We ran DFT-r2SCAN on a Zn atom (bonded to 4 O; 3.61 Å from the defect) at an O vacancy (charge +2; the missing O was bonded to 1 Ga and 2 Zn; nearest metals Zn at 1.9 Å, Ga at 2.4 Å, Zn at 2.4 Å, Ga at 2.7 Å and Zn at 2.8 Å) in amorphous Ga-Zn oxide (Ga:Zn = 1:1) (remark: not checked against measurements; a learned potential made the glass; without the cell's charged background, about 0.2 eV higher per unit of positive charge; with the core hole its sign may differ) and found that its Zn 1s BE shift (initial state only) vs. mean Zn BE of the defect-free film is 0.51 eV and its initial-state chemical shift of the Zn 1s XPS binding energy from the same atom's defect-free value is 0.34 eV.

We ran DFT-r2SCAN on a Zn atom (bonded to 4 O; 2.63 Å from the defect) at interstitial H (charge +1; as a hydroxyl; nearest metals Zn at 2.2 Å, Zn at 2.4 Å, In at 2.6 Å, Zn at 2.6 Å and Ga at 2.9 Å) in amorphous InGaZnO_x (In/Ga/Zn molar ratio 1/3/2) (remark: not checked against measurements; a learned potential made the glass; without the cell's charged background, about 0.2 eV higher per unit of positive charge; with the core hole its sign may differ) and found that its Zn 1s BE shift (initial state only) vs. mean Zn BE of the defect-free film is 0.46 eV and its initial-state chemical shift of the Zn 1s XPS binding energy from the same atom's defect-free value is 0.08 eV.

When a Zn atom (bonded to 4 O; 3.24 Å from the defect) at interstitial H (charge -1; as H on metal; nearest metals Zn at 1.6 Å, Zn at 2.0 Å, Zn at 2.7 Å, Zn at 2.9 Å and Zn at 3.0 Å) in amorphous Ga-Zn oxide (Ga:Zn = 1:2) is calculated with DFT-r2SCAN (remark: not checked against measurements; a learned potential made the glass; usually not the lowest form at this charge; includes a lasting rearrangement of the glass; without the cell's charged background, about 0.2 eV higher per unit of positive charge; with the core hole its sign may differ), the Zn 1s BE shift (initial state only) vs. mean Zn BE of the defect-free film is 0.46 eV and the initial-state chemical shift of the Zn 1s XPS binding energy from the same atom's defect-free value is 0.55 eV.

When a Zn atom (bonded to 4 O; 2.72 Å from the defect) at an O vacancy (charge 0; the missing O was bonded to 1 Ga and 2 Zn; nearest metals Zn at 1.6 Å, Zn at 1.6 Å, Ga at 2.4 Å, Zn at 2.7 Å and Zn at 2.8 Å) in non-crystalline Ga-Zn oxide of metal composition Ga:Zn = 1:5 is calculated with DFT-r2SCAN (remark: not checked against measurements; a learned potential made the glass; with the core hole its sign may differ), the Zn 1s BE shift (initial state only) vs. mean Zn BE of the defect-free film is -0.19 eV and the initial-state chemical shift of the Zn 1s XPS binding energy from the same atom's defect-free value is 0.12 eV.

We ran DFT-r2SCAN on a Zn atom (bonded to 4 O and 1 H; to 5 O without the defect; 2.04 Å from the defect) at an O vacancy holding one H (charge +1; as H on metal; the missing O was bonded to 1 In and 3 Zn; nearest metals Zn at 1.7 Å, Zn at 2.2 Å, In at 2.2 Å, Zn at 2.5 Å and Zn at 3.2 Å) in amorphous In-Zn oxide (In:Zn = 1:3) (remark: not checked against measurements; a learned potential made the glass; without the cell's charged background, about 0.2 eV higher per unit of positive charge; with the core hole its sign may differ) and found that its Zn 1s BE shift (initial state only) vs. mean Zn BE of the defect-free film is 0.14 eV and its initial-state chemical shift of the Zn 1s XPS binding energy from the same atom's defect-free value is 0.54 eV.

When a Zn atom (bonded to 4 O; to 5 O without the defect; 2.81 Å from the defect) at an O vacancy holding two H (charge +2; as one H on metal and a hydroxyl; the missing O was bonded to 3 In; nearest metals In at 2.0 Å, In at 2.3 Å, In at 2.7 Å, Zn at 2.8 Å and In at 3.5 Å) in non-crystalline In-Zn oxide of metal composition In:Zn = 5:1 is calculated with DFT-r2SCAN (remark: not checked against measurements; a learned potential made the glass; without the cell's charged background, about 0.2 eV higher per unit of positive charge; with the core hole its sign may differ), the Zn 1s BE shift (initial state only) vs. mean Zn BE of the defect-free film is 0.17 eV and the initial-state chemical shift of the Zn 1s XPS binding energy from the same atom's defect-free value is 0.20 eV.

When a Zn atom (bonded to 4 O; 2.73 Å from the defect) at an O vacancy (charge +2; the missing O was bonded to 2 In and 2 Zn; nearest metals In at 2.1 Å, In at 2.2 Å, Zn at 2.4 Å, Zn at 2.7 Å and Zn at 3.3 Å) in amorphous In-Zn oxide (In:Zn = 1:1) is calculated with DFT-r2SCAN (remark: not checked against measurements; a learned potential made the glass; without the cell's charged background, about 0.2 eV higher per unit of positive charge; with the core hole its sign may differ), the Zn 1s BE shift (initial state only) vs. mean Zn BE of the defect-free film is 0.60 eV and the initial-state chemical shift of the Zn 1s XPS binding energy from the same atom's defect-free value is 0.46 eV.

When a Zn atom (bonded to 4 O; 3.30 Å from the defect) at an O vacancy with one H 2.9 Å away (charge -1; as H on metal; the missing O was bonded to 4 Zn; the metals nearest to the vacant site are Zn at 1.1 Å, Zn at 1.6 Å, Zn at 2.2 Å, Zn at 3.2 Å and Zn at 3.3 Å) in amorphous InGaZnO_x (In/Ga/Zn molar ratio 1/1/4) is calculated with DFT-r2SCAN (remark: not checked against measurements; a learned potential made the glass; metals trap two of the electrons, and in HSE06 such forms are almost never as stable as charge +1; includes a lasting rearrangement of the glass; without the cell's charged background, about 0.2 eV higher per unit of positive charge; with the core hole its sign may differ), the Zn 1s BE shift (initial state only) vs. mean Zn BE of the defect-free film is -0.26 eV and the initial-state chemical shift of the Zn 1s XPS binding energy from the same atom's defect-free value is 0.04 eV.

We ran DFT-r2SCAN on a Zn atom (bonded to 5 O; to 4 O without the defect; 3.10 Å from the defect) at interstitial H (charge -1; as a hydroxyl; nearest metals Ga at 2.2 Å, Ga at 2.2 Å, Zn at 2.4 Å, Ga at 2.9 Å and Ga at 3.1 Å) in non-crystalline Ga-Zn oxide of metal composition Ga:Zn = 2:1 (remark: not checked against measurements; a learned potential made the glass; metals trap two of the electrons; without the cell's charged background, about 0.2 eV higher per unit of positive charge; with the core hole its sign may differ) and found that its Zn 1s BE shift (initial state only) vs. mean Zn BE of the defect-free film is -0.18 eV and its initial-state chemical shift of the Zn 1s XPS binding energy from the same atom's defect-free value is 0.09 eV.

When a Zn atom (neighbours O at 1.90, 1.92 and 2.15 Å; H at 1.70 Å; nearest metal In at 2.88 Å; 1.7 Å from the defect) at an O vacancy holding one H (charge -1; as H on metal; the missing O was bonded to 3 In and 1 Zn; nearest metals Zn at 1.7 Å, In at 1.9 Å, In at 2.0 Å, In at 2.4 Å and Ga at 3.7 Å) in amorphous InGaZnO_x (In/Ga/Zn molar ratio 2/1/1) is calculated with DFT-r2SCAN (remark: not checked against measurements; a learned potential made the glass; it may ionize in a larger cell; metals trap two of the electrons, and in HSE06 such forms are almost never as stable as charge +1; without the cell's charged background, about 0.2 eV higher per unit of positive charge; with the core hole its sign may differ), the Zn 1s BE shift (initial state only) vs. mean Zn BE of the defect-free film is 0.70 eV and the initial-state chemical shift of the Zn 1s XPS binding energy from the same atom's defect-free value is 0.80 eV.

When a Zn atom (bonded to 4 O; to 5 O without the defect; 3.97 Å from the defect) at interstitial H (charge -1; as H on metal; nearest metals Zn at 1.7 Å, In at 1.8 Å, In at 2.6 Å, In at 3.3 Å and Ga at 3.7 Å) in amorphous InGaZnO_x (In/Ga/Zn molar ratio 3/2/1) is calculated with DFT-r2SCAN (remark: not checked against measurements; a learned potential made the glass; usually not the lowest form at this charge; without the cell's charged background, about 0.2 eV higher per unit of positive charge; with the core hole its sign may differ), the Zn 1s BE shift (initial state only) vs. mean Zn BE of the defect-free film is 0.41 eV and the initial-state chemical shift of the Zn 1s XPS binding energy from the same atom's defect-free value is 0.22 eV.

We ran DFT-r2SCAN on a Zn atom (bonded to 4 O and 1 H; to 5 O without the defect; 1.86 Å from the defect) at an O vacancy holding one H (charge +1; as H on metal; the missing O was bonded to 2 Ga and 1 Zn; nearest metals Ga at 1.7 Å, Zn at 2.1 Å, Ga at 2.8 Å, Zn at 2.9 Å and In at 3.4 Å) in amorphous InGaZnO_x (In/Ga/Zn molar ratio 2/1/2) (remark: not checked against measurements; a learned potential made the glass; includes a lasting rearrangement of the glass; without the cell's charged background, about 0.2 eV higher per unit of positive charge; with the core hole its sign may differ) and found that its Zn 1s BE shift (initial state only) vs. mean Zn BE of the defect-free film is 0.40 eV and its initial-state chemical shift of the Zn 1s XPS binding energy from the same atom's defect-free value is 0.59 eV.

When a Zn atom (bonded to 5 O; to 4 O without the defect; 2.41 Å from the defect) at interstitial H (charge +1; as a hydroxyl; nearest metals Ga at 2.2 Å, Zn at 2.4 Å, Zn at 2.6 Å, Ga at 2.9 Å and In at 2.9 Å) in amorphous InGaZnO_x (In/Ga/Zn molar ratio 2/1/3) is calculated with DFT-r2SCAN (remark: not checked against measurements; a learned potential made the glass; without the cell's charged background, about 0.2 eV higher per unit of positive charge; with the core hole its sign may differ), the Zn 1s BE shift (initial state only) vs. mean Zn BE of the defect-free film is 0.23 eV and the initial-state chemical shift of the Zn 1s XPS binding energy from the same atom's defect-free value is 0.24 eV.

When a Zn atom (neighbours O at 1.93, 1.97, 2.02 and 2.09 Å; nearest metal Zn at 2.65 Å) in non-crystalline In-Zn oxide of metal composition In:Zn = 1:2 (pristine structure from quench run 3) is calculated with DFT-r2SCAN (remark: not checked against measurements; a learned potential made the glass), the Zn 1s BE shift (initial state only) vs. mean Zn BE of the defect-free film is 0.16 eV.

We ran DFT-r2SCAN on a Zn atom (bonded to 5 O; 3.68 Å from the defect) at an O vacancy with one H 2.4 Å away (charge -1; as H on metal; the missing O was bonded to 3 In and 1 Ga; the metals nearest to the vacant site are Ga at 1.4 Å, In at 1.9 Å, In at 2.1 Å, In at 2.5 Å and Ga at 3.4 Å) in InGaZnO4 (amorphous) (remark: not checked against measurements; a learned potential made the glass; it may ionize in a larger cell; metals trap two of the electrons, and in HSE06 such forms are almost never as stable as charge +1; without the cell's charged background, about 0.2 eV higher per unit of positive charge; with the core hole its sign may differ) and found that its Zn 1s BE shift (initial state only) vs. mean Zn BE of the defect-free film is -0.03 eV and its initial-state chemical shift of the Zn 1s XPS binding energy from the same atom's defect-free value is 0.05 eV.

We ran DFT-r2SCAN on a Zn atom (neighbours O at 1.83, 1.90 and 1.92 Å; nearest metal Zn at 2.84 Å; 2.75 Å from the defect) at an O vacancy (charge +2; the missing O was bonded to 2 In and 2 Zn; nearest metals Zn at 1.8 Å, In at 2.3 Å, In at 2.3 Å, Zn at 2.8 Å and Ga at 3.3 Å) in amorphous InGaZnO_x (In/Ga/Zn molar ratio 1/1/2) (remark: not checked against measurements; a learned potential made the glass; without the cell's charged background, about 0.2 eV higher per unit of positive charge; with the core hole its sign may differ) and found that its Zn 1s BE shift (initial state only) vs. mean Zn BE of the defect-free film is 1.07 eV and its initial-state chemical shift of the Zn 1s XPS binding energy from the same atom's defect-free value is 1.67 eV.